crystal; case; functional; remark; result
amorphous InGaZnO4 with a low mass density of 4.75 g cm⁻³; "Ga atom (neighbours O at 1.81, 1.82 and 1.83 Å; nearest metal In at 3.14 Å; 1.89 Å from the defect) at an O vacancy (charge +1; the missing O was bonded to 2 In and 1 Ga; nearest metals Ga at 1.9 Å, In at 2.0 Å, In at 2.5 Å, Ga at 3.3 Å and In at 3.7 Å)"; HSE06 on r2SCAN geometries; "a learned potential made the glass; this form is never the stable one in HSE06"; "net s spin on the atom (in its PAW sphere) 0.026 electrons; net p spin on the atom (in its PAW sphere) 0.054 electrons; net d spin on the atom (in its PAW sphere) 0.014 electrons"
amorphous oxide of In and Ga in the atomic ratio 1:1; "In atom (neighbours O at 2.05, 2.06 and 2.08 Å; nearest metal In at 3.19 Å; 1.56 Å from the defect) with the most spin in its sphere at an O vacancy holding one H (charge 0; as H on metal; the missing O was bonded to 3 In and 1 Ga; nearest metals In at 1.6 Å, Ga at 2.2 Å, In at 2.3 Å, In at 3.3 Å and Ga at 3.6 Å)"; r²SCAN; "a learned potential made the glass; this form is never the stable one in HSE06"; "net s spin on the atom (in its PAW sphere) 0.107 electrons; net p spin on the atom (in its PAW sphere) 0.094 electrons; net d spin on the atom (in its PAW sphere) 0.006 electrons"
amorphous oxide of In and Zn in the atomic ratio 2:1; "H atom (neighbours Zn at 1.70 Å (which has 4 O), Zn at 1.82 Å (4 O), In at 2.33 Å (4 O); nearest O at 2.59 and 2.76 Å) at an O vacancy holding one H (charge 0; as H on metal; the missing O was bonded to 2 In and 1 Zn; nearest metals In at 2.0 Å, In at 2.0 Å, Zn at 3.0 Å, Zn at 3.3 Å and In at 3.7 Å)"; r²SCAN; "a learned potential made the glass; it may ionize in a larger cell; this form is never the stable one in HSE06"; net s spin on the atom (in its PAW sphere) 0.012 electrons
amorphous oxide of In and Zn in the atomic ratio 1:5; "In atom (neighbours O at 2.09, 2.13, 2.16, 2.18 and 2.21 Å; nearest metal Zn at 2.97 Å; 4.91 Å from the defect) at an O vacancy (charge +1; the missing O was bonded to 1 In and 4 Zn; nearest metals Zn at 2.0 Å, Zn at 2.0 Å, Zn at 2.0 Å, In at 2.5 Å and Zn at 2.7 Å)"; LAK on r2SCAN geometries; "a learned potential made the glass; it may ionize in a larger cell; this form is never the stable one in HSE06"; "net s spin on the atom (in its PAW sphere) 0.002 electrons; net p spin on the atom (in its PAW sphere) 0.000 electrons; net d spin on the atom (in its PAW sphere) 0.000 electrons"
amorphous oxide of Ga and Zn in the atomic ratio 1:5; "Zn atom (neighbours O at 1.91, 1.98 and 2.05 Å; nearest metal Zn at 2.81 Å; 2.03 Å from the defect) with the most spin in its sphere at an O vacancy holding one H (charge 0; as H on metal; the missing O was bonded to 5 Zn; nearest metals Zn at 2.0 Å, Zn at 2.2 Å, Zn at 2.2 Å, Zn at 2.4 Å and Zn at 2.4 Å)"; HSE06 on r2SCAN geometries; "a learned potential made the glass; it may ionize in a larger cell; this form is never the stable one in HSE06"; "net s spin on the atom (in its PAW sphere) 0.079 electrons; net p spin on the atom (in its PAW sphere) 0.058 electrons; net d spin on the atom (in its PAW sphere) 0.007 electrons"
amorphous oxide of In and Ga in the atomic ratio 1:2; "In atom (neighbours O at 2.10, 2.13, 2.15, 2.15 and 2.23 Å; nearest metal Ga at 3.18 Å; 3.82 Å from the defect) at an O vacancy holding one H (charge 0; as H on metal; the missing O was bonded to 3 In and 1 Ga; nearest metals Ga at 1.8 Å, In at 2.2 Å, In at 2.4 Å, In at 2.8 Å and Ga at 3.0 Å)"; HSE06 on r2SCAN geometries; "a learned potential made the glass; this form is never the stable one in HSE06"; "net s spin on the atom (in its PAW sphere) 0.003 electrons; net p spin on the atom (in its PAW sphere) 0.002 electrons; net d spin on the atom (in its PAW sphere) 0.001 electrons"
amorphous In-Ga-Zn oxide (In:Ga:Zn = 1:2:1); "H atom (neighbours In at 2.03 Å (which has 5 O); nearest O at 2.65 and 2.72 Å; H at 0.930 Å) at an O vacancy holding two H (charge +1; as H2; the missing O was bonded to 2 In, 1 Ga and 1 Zn; nearest metals Zn at 2.3 Å, In at 2.3 Å, In at 2.5 Å, Ga at 2.5 Å and In at 3.3 Å)"; r²SCAN; "a learned potential made the glass; this form is never the stable one in HSE06"; net s spin on the atom (in its PAW sphere) 0.059 electrons
amorphous In-Ga-Zn-O (In:Ga:Zn = 1:1:2); "O atom (neighbours Ga at 1.85 Å (which has 3 O), Ga at 1.86 Å (4 O), Zn at 1.97 Å (4 O); 3.17 Å from the defect) at an O vacancy (charge +1; the missing O was bonded to 1 Ga and 2 Zn; nearest metals Ga at 1.9 Å, Zn at 2.1 Å, Zn at 2.5 Å, Zn at 3.2 Å and Ga at 3.3 Å)"; HSE06 on r2SCAN geometries; "a learned potential made the glass; this form is never the stable one in HSE06"; "net s spin on the atom (in its PAW sphere) 0.006 electrons; net p spin on the atom (in its PAW sphere) 0.052 electrons"
amorphous In-Ga-Zn oxide (In:Ga:Zn = 1:3:2); "Ga atom (neighbours O at 1.80, 1.80 and 1.81 Å; nearest metal Zn at 2.99 Å; 1.82 Å from the defect) at an O vacancy (charge +1; the missing O was bonded to 2 In, 1 Ga and 1 Zn; nearest metals In at 1.7 Å, Ga at 1.8 Å, Zn at 2.6 Å, In at 2.6 Å and Ga at 3.7 Å)"; r²SCAN; "a learned potential made the glass; this form is never the stable one in HSE06"; "net s spin on the atom (in its PAW sphere) 0.012 electrons; net p spin on the atom (in its PAW sphere) 0.037 electrons; net d spin on the atom (in its PAW sphere) 0.015 electrons"
amorphous In-Ga-Zn-O (In:Ga:Zn = 1:3:6); "Zn atom (neighbours O at 1.85, 1.90 and 1.99 Å; nearest metal Zn at 2.95 Å; 2.43 Å from the defect) at an O vacancy (charge +1; the missing O was bonded to 1 In, 1 Ga and 1 Zn; nearest metals In at 2.1 Å, Ga at 2.2 Å, Zn at 2.4 Å, Zn at 3.2 Å and Ga at 3.2 Å)"; r²SCAN; "a learned potential made the glass; it may ionize in a larger cell; this form is never the stable one in HSE06"; "net s spin on the atom (in its PAW sphere) 0.003 electrons; net p spin on the atom (in its PAW sphere) 0.005 electrons; net d spin on the atom (in its PAW sphere) 0.007 electrons"
amorphous In-Ga-Zn-O (In:Ga:Zn = 1:1:4); "O atom (neighbours Ga at 1.82 Å (which has 3 O), In at 2.07 Å (5 O), Zn at 2.11 Å (4 O); 4.0 Å from the defect) at an O vacancy holding one H (charge 0; as H on metal; the missing O was bonded to 2 Ga and 2 Zn; nearest metals Zn at 1.4 Å, Ga at 1.9 Å, Ga at 2.3 Å, Zn at 2.6 Å and Zn at 3.0 Å)"; LAK on r2SCAN geometries; "a learned potential made the glass; this form is never the stable one in HSE06"; "net s spin on the atom (in its PAW sphere) 0.005 electrons; net p spin on the atom (in its PAW sphere) 0.120 electrons"
amorphous In-Ga-Zn-O (In:Ga:Zn = 4:1:1); "O atom (neighbours Ga at 1.86 Å (which has 4 O), In at 2.10 Å (5 O), In at 2.20 Å (6 O); 2.3 Å from the defect) at interstitial H (charge 0; as H on metal; nearest metals In at 2.2 Å, In at 2.6 Å, Ga at 2.6 Å, In at 2.7 Å and In at 3.0 Å)"; r²SCAN; "a learned potential made the glass; the structure isn't a minimum in HSE06; this form is never the stable one in HSE06"; "net s spin on the atom (in its PAW sphere) 0.003 electrons; net p spin on the atom (in its PAW sphere) 0.060 electrons"
a-Ga2O3; "Ga atom (neighbours O at 1.86, 1.92, 1.95, 1.96 and 2.07 Å; nearest metal Ga at 2.87 Å; 4.39 Å from the defect) at interstitial H (charge 0; as a hydroxyl; nearest metals Ga at 2.1 Å, Ga at 2.4 Å, Ga at 2.6 Å, Ga at 2.9 Å and Ga at 3.4 Å)"; HSE06 on r2SCAN geometries; "a learned potential made the glass; this form is never the stable one in HSE06"; "net s spin on the atom (in its PAW sphere) 0.001 electrons; net p spin on the atom (in its PAW sphere) 0.001 electrons; net d spin on the atom (in its PAW sphere) 0.001 electrons"
amorphous Ga-Zn oxide (Ga:Zn = 1:1); "O atom (neighbours Ga at 1.92 Å (which has 3 O), Ga at 1.97 Å (5 O), Zn at 2.01 Å (4 O), Zn at 2.08 Å (5 O); 3.18 Å from the defect) at an O vacancy (charge +1; the missing O was bonded to 1 Ga and 3 Zn; nearest metals Ga at 1.9 Å, Zn at 2.5 Å, Zn at 2.6 Å, Zn at 2.7 Å and Ga at 3.6 Å)"; LAK on r2SCAN geometries; "a learned potential made the glass; this form is never the stable one in HSE06"; "net s spin on the atom (in its PAW sphere) 0.007 electrons; net p spin on the atom (in its PAW sphere) 0.055 electrons"
amorphous In-Ga-Zn oxide (In:Ga:Zn = 2:3:1); "O atom (neighbours Ga at 1.85 Å (which has 4 O), Ga at 1.88 Å (3 O), In at 2.12 Å (5 O); 3.18 Å from the defect) at an O vacancy (charge +1; the missing O was bonded to 2 Ga and 1 Zn; nearest metals Ga at 1.8 Å, Zn at 2.1 Å, Ga at 2.2 Å, Zn at 2.8 Å and Ga at 3.2 Å)"; r²SCAN; "a learned potential made the glass; it may ionize in a larger cell; this form is never the stable one in HSE06"; "net s spin on the atom (in its PAW sphere) 0.010 electrons; net p spin on the atom (in its PAW sphere) 0.038 electrons"
amorphous oxide of Ga and Zn in the atomic ratio 1:2; "Ga atom (neighbours O at 1.89, 1.93 and 2.00 Å; nearest metal Zn at 3.09 Å; 2.67 Å from the defect) with the most spin in its sphere at an O vacancy holding one H (charge 0; as H on metal; the missing O was bonded to 1 Ga and 3 Zn; nearest metals Zn at 1.7 Å, Zn at 1.9 Å, Zn at 2.3 Å, Ga at 2.7 Å and Zn at 3.3 Å)"; r²SCAN; "a learned potential made the glass; this form is never the stable one in HSE06"; "net s spin on the atom (in its PAW sphere) 0.115 electrons; net p spin on the atom (in its PAW sphere) 0.060 electrons; net d spin on the atom (in its PAW sphere) 0.011 electrons"